Calculated properties

formula; space group; case; theory; remark; result
3C-SiC; F-43m; Cu on C's site, neutral, 3 unpaired electrons; r2SCAN + T-matrix and Boltzmann transport; "this method missed its lab check; leaves out scattering by the defect's spin or reorientation; may not be converged in the phonon mesh; rough, as it's largely extrapolated to long waves"; lattice thermal conductivity (LTC) with 1 × 10^21 defects/cm^3 at T = 300 K 82.6 W m⁻¹ K⁻¹
gas-phase ion-pair formation e⁻ + Nb(SiMe3)F4 → Nb(SiMe3)F3⁺ (rearranged) + F⁻ + e⁻; -; -; ωB97M-V//ωB97X-D3(BJ); "not checked against measurements; a ground state's spin is unsure"; thermochemical onset at 0 K 8.91 eV
polar orthorhombic HfO₂ (space group 29) with cation-site Ho at 6.25% and compensating O vacancies on 1.56% of the O sublattice; -; cell and ions relaxed to zero stress, single Hf₃₀Ho₂O₆₃ SQS cell, single-domain state, 1 along the long axis, 3 along P measured from the fluorite phase; hybrid DFT (HSE06); not checked against measurements; "stiffness matrix element C11 359 GPa; stiffness matrix element C22 402 GPa; stiffness matrix element C33 400 GPa; stiffness matrix element C23 130 GPa; stiffness matrix element C13 106 GPa; stiffness matrix element C12 140 GPa"
the reaction Mo(NH2)(PF3)* → Mo(PF3)* + NH2* on Mo/N-terminated β-Mo2N(001); -; -; RPBE//rev-vdW-DF2; this method puts whole depositions too far uphill; energy change of the surface reaction, each species adsorbed on its own 0.70 eV
α-AlF₃(01-12) with one extra AlF₃ formula unit; -; ligand transfer F* + AlCl3 → Cl* + AlFCl2, which hands Cl to the added Al atom (originally bonded to 5 F), lateral cell area of 1.92 nm²; HSE06-D3(BJ)//r2SCAN+rVV10; "r2SCAN+rVV10 missed its lab check on barriers; a higher saddle may lie on the way; a lower path may exist; a more strongly bound state lies off this path; the barrier may be largely the molecule's release from another site"; max_(i<j) (Ej − Ei) along the reaction path, including desorption 2.50 eV
gas-phase reaction Cu(hfac)(NCMe) → Cu(hfac) + MeCN; -; NCMe: acetonitrile, hfac: hexafluoroacetylacetonato; a collision-limit estimate on PBE0-D3(BJ); not checked against measurements; "log10 of the upper limit to the high-pressure-limit rate constant (s⁻¹) at 200 °C 1.6; log10 of the upper limit to the high-pressure-limit rate constant (s⁻¹) at 300 °C 4.3; log10 of the upper limit to the high-pressure-limit rate constant (s⁻¹) at 400 °C 6.2"
O vacancy with 2 N in place of 2 O beside it near the interface of orthorhombic Hf0.5Zr0.5O2(100) on amorphous SiO2; -; 0.3 Å from interface 1, on the orthorhombic Hf₀.₅Zr₀.₅O₂ side; hybrid DFT (HSE06); "one site in one model; a metastable level; the defect moves or rebonds away from this site; a nearby site is lower; a lower state of another sort isn't counted; includes a wider rearrangement of the stack; this method missed its lab check"; Et − EV (+5/+4, o-Hf₀.₅Zr₀.₅O₂) 2.55 eV
amorphous InGaZnO4 with 6.9 OH per nm²; -; band of the Ga-O stretch of OH bonded to Ga (one mode per cell) at the reacting site before the step O-H* + O-SiH2(NHtBu)* → (O)2SiH2* + tBuNH2 (earlier: SiH2(NHtBu)2 binds at O-H and loses NHtBu as tBuNH2), 1.2 nm² cell; DFT (PBEsol); one small patch, and a learned potential made the glass; mean bond distance of the stretching bonds 1.828 Å
amorphous In-Ga-Zn oxide (In:Ga:Zn = 4:2:3); -; "nearest metal to an H on metal at an O vacancy holding one H (charge -1; with two electrons trapped on metals)"; LAK ΔSCF on r2SCAN geometries; "not checked against measurements; a learned potential made the glass; most sites may ionize in a larger cell; most sites are probably less stable than at charge +1"; 1σ of the Zn 2p CLS (N = 8 sites with Zn as that atom) 0.19 eV
CoSi₂(111) with Si–Co–Si trilayer termination and 16.4 Cl atoms nm⁻² adsorbed on the initially clean surface; -; removal of one surface atom as SiCl4(g), lateral cell area of 1.10 nm²; RPBE//r2SCAN+rVV10; "not checked against measurements; a rebuilt layer, which a real surface needn't reach; an upper bound; r2SCAN+rVV10's magnetism here may be an artefact"; energy required for removal at the least strongly held site found, any ligands being taken from the surface -3.33 eV
Ta₂C; P-3m1, No. 164; Ge(C), rich limits from the elemental reference phases or the onset of spontaneous vacancy formation, neglecting secondary compound phases; PBEsol on r2SCAN geometries; not checked against measurements; "Ge impurity formation energy in the Ta-rich limit, referenced to bulk Ge 2.87 eV; Ge impurity formation energy in the C-rich limit, referenced to bulk Ge 4.87 eV"
Si(100)-2×1 fully terminated by H–Si–Si–H dimers; -; reaction Si-H* + WCl5 → Si-WCl4* + HCl (ligand exchange on a hydrogen-ended surface), periodic cell with a 1.18 nm² cross section; transition-state theory on rev-vdW-DF2//r2SCAN+rVV10; not checked against measurements; "log10(k/s⁻¹) from the adsorbed state at 300 °C 4.9; log10(k/s⁻¹) from the adsorbed state at 400 °C 6.1"
hydrogenated amorphous silicon carbide (SiC:H) with 42% H (modelled as Si40C44H60); -; reaction Si-Si + CH3OH → Si-OCH3 + H-Si of one molecule with one Si-Si bond, at one 2.39 Å bond picked for a low transition state, with the attacked Si bonded to 2 C and 2 Si, and the leaving Si to 1 H, 2 C and 1 Si at angles of 98°, 116° and 116° to the bond; transition-state theory on r2SCAN+rVV10; "not checked against measurements; the glass is a bond-switching model; no tunnelling or back reaction"; "log₁₀(k0/s⁻¹) at 25 °C, with the zero-point term absorbed into the prefactor k0 14.3; base-10 logarithm of the unimolecular rate constant in s⁻¹ for reaction of the pre-reactive complex at 400 °C 1.8; common logarithm of the rate per bond in s⁻¹ at sorption equilibrium with 1 bar of gas at 400 °C -9.0; log₁₀(k0/s⁻¹) at 400 °C, with the zero-point term absorbed into the prefactor k0 13.2; base-10 logarithm of the unimolecular rate constant in s⁻¹ for reaction of the pre-reactive complex at 900 °C 6.3; common logarithm of the rate per bond in s⁻¹ at sorption equilibrium with 1 bar of gas at 900 °C -3.5"
the aqueous cleavage of the Si-C bond of SiF3-C(SiH3)3 (a cluster model of SiC or SiCO) by HF2⁻; -; 3 further explicit waters, etchant at 1 mol/L, associative path; r2SCAN-D4/SMD//B3LYP-D4; this method missed its lab check; "ΔGRC relative to isolated reactants (T = 25 °C) 31.8 kJ mol⁻¹; free energy of intermediate 1 (adduct) at 25 °C with respect to the separated reactants -5.9 kJ mol⁻¹; Gibbs free energy of TS2 (Si–F bond formation with H transfer) relative to the separated reactants at 25 °C 1.9 kJ mol⁻¹; Gibbs energy ΔG of the 2nd intermediate (addition complex) relative to the infinitely separated reactants at 25 °C -8.0 kJ mol⁻¹; Gibbs free energy of intermediate 3 (bond cleaved, new group on the central atom) relative to the separated reactants at 25 °C 55.6 kJ mol⁻¹; ΔGPC relative to isolated reactants (T = 25 °C) -120.5 kJ mol⁻¹"
Bi_3 on single-layer MoSe₂; -; lowest-energy geometry found, no chemical reaction with the support; DFT (PBEsol); the same calculation in r2SCAN+rVV10 missed its lab check; "cluster binding energy per atom vs. separated adatoms on the surface (positive = bound) 1.68 eV; energy to remove one atom from the cluster as an isolated adatom 2.41 eV; cohesive energy per atom of the adsorbed cluster, including its bonding to the surface, vs. free atoms (positive = bound) 2.03 eV"
Ta2N; P-31m; Ca on Ta's site; RPBE on r2SCAN geometries; not checked against measurements; Ca impurity formation energy, referenced to bulk Ca and bulk Ta 1.55 eV
splitting of surface-bound Al(CH₃)₂Cl into surface-bound Al(CH₃)₂ and Cl on the Al/Ni-terminated (110) face of NiAl already carrying 8.5 CO adsorbates per square nanometer; -; simulation cell of 0.94 nm² in the surface plane; rev-vdW-DF2; "this method missed its lab check on clean surfaces' barriers; the saddle has no imaginary mode on a rigid slab; any barrier to entering the layer is left out"; saddle-point energy with respect to the gaseous reactant -0.22 eV
hydroxylated monoclinic HfO2(-111), with 2.3 terminal OH and 2.3 bridging OH per nm²; -; "N atom (bonded to C and W; one of 2 alike) of intact adsorbed W(NtBu)2(NMe2)2, coverage 0.57 per nm²"; r2SCAN+rVV10; at best metastable, as a reacted form is lower; "internuclear distance of the nitrogen-carbon bond 1.44 Å; internuclear distance of the nitrogen-tungsten bond 1.74 Å; vertical distance above the highest heavy atom of the adsorbate-free surface 2.0 Å"
wurtzite AlN; P63mc; interstitial N, net spin 2 μB at charge +1 and 1 μB at charge 0; DD-r2SCAN + one-dimensional multiphonon theory with HSE06 coupling; such values missed their lab check badly, and real capture can be far faster; direct NMP hole capture cross section, 300 K, charge state 0 4e-20 cm²
Mo((CH3)3CN)2Cl2 adsorbed on Mo(110) precovered with 3.4 C2H5 per nm²; -; simulation cell of 1.75 nm² in the surface plane; rev-vdW-DF2; it may split as it lands; "shortest bond between an Mo atom of the adsorbate and an Mo atom of the surface 2.51 Å; minimum adsorbate–surface N–Mo distance 2.01 Å; minimum adsorbate–surface Cl–Mo distance 2.61 Å; longest carbon-carbon bond length in the adsorbate 1.54 Å; length of the Mo–N bond in the adsorbed state 1.95 Å; longest C-N bond length in the adsorbate 1.49 Å"
amorphous multicomponent oxide with In, Ga and Zn cations in a mole ratio of 1:1:2; -; "Zn atom (neighbours O at 1.99, 2.00 and 2.01 Å; H at 1.60 Å; nearest metal Zn at 2.66 Å; 1.6 Å from the defect) at interstitial H (charge -1; as H on metal; nearest metals Zn at 1.6 Å, Zn at 1.9 Å, Ga at 2.5 Å, Zn at 2.6 Å and Ga at 3.0 Å)"; HSE06 ΔSCF on r2SCAN geometries; "not checked against measurements; a learned potential made the glass; usually not the lowest form at this charge; without the cell's charged background, about 0.2 eV higher per unit of positive charge"; Zn 2p core-level binding energy shift relative to the Zn average in the defect-free film 0.00 eV
Pt(111) surface with a 1/4 ML (2×2) oxygen overlayer in fcc hollow sites; -; "C atom (in C9H15Pt; bonded to 3 H and Pt; 4.4 Å above the adsorbate-free surface's top heavy atom; one of 2 alike) of the adsorbed product of the step Pt(MeCp)Me3 → C9H15Pt* + H* (Pt(MeCp)Me3 dissociates at a C-H bond of the ring's methyl), surface coverage 0.94 nm⁻²"; r2SCAN+rVV10; "the program warned about the relaxation's electronic state; the product may have lower forms"; "internuclear distance of the carbon-hydrogen bond 1.09 Å; internuclear distance of the carbon-platinum bond 2.05 Å"
ZnO; -; Feᵢ, charge state +2, 4 unpaired electrons; DFT (r2SCAN); -; "nearest-neighbor Fe–Zn distance 2.44 Å; k_stretch(Fe–Zn) for the nearest Zn 5.2 eV/Å²; Fe–Zn distance (2nd to 3rd nearest Zn atoms) 2.57 Å; Fe–Zn stretching force constant for the 2nd to 3rd nearest Zn atoms 4.1 eV/Å²"
the reaction SiH2I2* → SiHI2* + H* on Si-terminated tetragonal WSi2(112) precovered with 14.5 Si per nm²; -; 1.24 nm² cell; harmonic transition-state theory on RPBE//rev-vdW-DF2; "the surface itself rearranges; the layer rearranges into a lower form than its reference; the search may have missed a lower arrangement of the layer"; log10 of the probability of reaction per surface impingement from the gas at 300 °C -9.5
amorphous multicomponent oxide with In, Ga and Zn cations in a mole ratio of 2:1:3; -; "Ga atom (bonded to 5 O; 3.69 Å from the defect) at interstitial H (charge -1; as H on metal; nearest metals Ga at 1.6 Å, In at 2.1 Å, In at 2.9 Å, Zn at 3.4 Å and Ga at 3.7 Å)"; HSE06 on r2SCAN geometries; "such values missed their lab check; a learned potential made the glass; usually not the lowest form at this charge; includes a lasting rearrangement of the glass"; ⁷¹Ga quadrupole coupling constant (C_Q) 13.1 MHz
a-SiBCN containing 8 at.% H (Si₂₈B₂₄N₅₄C₈H₁₀ cell); -; reaction B-N + HBr → B-Br + H-N of one molecule with one B-N bond, at one 1.44 Å bond picked as typical, with the attacked B bonded to 2 N and 1 C, and the leaving N to 2 B and 1 Si at angles of 98° and 129° to the bond, at the transition state; r2SCAN+rVV10; "the glass is a bond-switching model; the attacked bond doesn't fully break"; "magnitude of the imaginary frequency with all other glass atoms fixed 934 1/cm; distance between the attacked B and the leaving N 1.54 Å; B–Br distance (attacked atom to the molecule's Br) 2.11 Å; distance between the Br of the molecule and the transferred H 1.59 Å; interatomic distance between the departing N and the migrating H 1.67 Å"
interstitial hydrogen in amorphous indium gallium zinc oxide (In:Ga:Zn = 3:1:1); -; model 5 (168 atoms/cell); r2SCAN + transition-state theory; "a learned potential made the glass; the activation energy is too high, to judge by measurements"; "defect diffusivity at 100 °C in charge state +1, as log10(D in cm²/s) -15.9; defect diffusivity at 200 °C in charge state +1, as log10(D in cm²/s) -12.9; defect diffusivity at 300 °C in charge state +1, as log10(D in cm²/s) -10.9; defect diffusivity at 400 °C in charge state +1, as log10(D in cm²/s) -9.5"
Ge(100)-p(2×2) (clean, buckled dimers); -; "band of the C-H stretch of CH3 bonded to N (the 3rd highest in wavenumber of 3 such; one mode per cell) at the reacting site after the step Hf(NMe2)4 → Hf(NMe2)3* + NMe2*, lateral cell size 1.3 nm²"; DFT (PBEsol); "not checked against measurements; another conformer than in r2SCAN+rVV10; the product may have lower forms; rough, from few k-points"; sum of the two in-plane components of the infrared intensity per cell 29 km/mol
C on O's site with added H near the interface of amorphous Al2O3 on amorphous In3GaZn2O8; -; 2.3 Å into the amorphous In3GaZn2O8 from interface 1; hybrid DFT (HSE06); "one site in one model; a metastable level; includes a wider rearrangement of the stack; its depth differs with its charge; this method missed its lab check"; (+4/+3) charge transition level above the VBM of amorphous In₃GaZn₂O₈ 1.23 eV
rutile GeO₂; -; V(Ge), N↑ − N↓ equivalent to 2 μB at q = -2 and 1 μB at q = -3; DFT (r2SCAN); such values missed their lab check; photoluminescence linewidth at 0 K for recombination of a conduction-band electron with the defect in charge state -2 0.45 eV
europium-doped Hf₀.₅Zr₀.₅O₂, antipolar orthorhombic phase (Pbca), 12.5% of cation sites doped, 3.12% of oxygen sites vacant as compensation; -; fully relaxed, single Hf₁₄Zr₁₄Eu₄O₆₂ SQS; DFT (PBEsol); not checked against measurements; "min(apc, bpc, cpc) 5.069 Å; intermediate axis length of the pseudocubic unit cell 5.130 Å; max(apc, bpc, cpc) 5.262 Å"
single Ir adatom on monolayer MoS₂; -; -; r2SCAN+rVV10 in VASP; this method missed its lab check on barriers; adatom migration barrier for hopping in the most favorable direction 1.081 eV